Calculated properties

NaCuHgSnSe₄ (space group I-4, no. 82), ε_biax = -1.2% in the (110) plane by SCAN0 => theoretical minimum direct band gap 1.536 eV
BaCa3Zn2 (space group P4mm) by PBEsol+SOC => theoretical E_g 0.00 eV
cadmium nitride (space group R-3c, no. 167) by SevenNet-0 (machine-learned potential) => formation enthalpy 0.54 eV/atom [measured: Cd3N2 (Ia-3): formation enthalpy = 162 kJ/mol (298 K)]
Cu₂HgSiSSe₃ (space group Cm, no. 8) by HSE03 => theoretical E_g 0.95 eV
Au4Pd3 (space group I4/mmm), on the lattice of Au4Cu3 by PBEsol+DMFT => maximum PM-phase persistent d-shell moment 0.046 μ_B, max. instantaneous d moment 0.636 μ_B, quasiparticle mass enhancement 1.044
Ga₅P₂AsSb₂ (space group R3m, no. 160), constrained to the In₅P₂AsSb₂ lattice by r2SCAN => ⟨d_NN⟩ 2.606 angstrom, mean bond length between the Ga site and its 4 nearest neighbours 2.691 angstrom
BeMgSe2 (space group P-4m2) by PBEsol => elastic-constant Debye temperature T_D 313.4 K
CdZn₅S₅Se (space group P3m1, no. 156) by LDA => hole effective mass m_h* harmonically averaged over directions 0.414 m0
Mg-Zn-Ni-In compound Mg₃ZnNi₂In₃ (space group P-62m, no. 189) by MACE-MPA-0 (machine-learned potential) => lowest zone-centre optic mode frequency (negative when imaginary) 54.46 cm⁻¹
zinc-blende ZnTe, uniaxial strain ε = -0.8% along [111] by PET-MAD-S 1.6 (machine-learned potential) => strain energy per atom 0.405 meV per atom, stress along the uniaxial loading direction (positive for tension) -0.600 GPa
CuGa₂AsSe₂ (space group I-4m2, no. 119) by HSE06 => theoretical E_g 0.95 eV
VBrCl (space group P3m1) by PBEsol+DMFT (remark: not the ground state) => theoretical E_g 3.19 eV